- monoclinic SbAs3Te6 [P21/m], +3.6% biaxial strain in (001), no Poisson relaxation: PBEsol (remark: doubtful: it relaxed to a cell whose proportions differ from the given one's by over 8%) m_e* 0.12 m_0